PET-OMAD-S (machine-learned potential) predicts that TaNbP2 [Pc] has an average volume per atom of 15.5 Å^3/atom.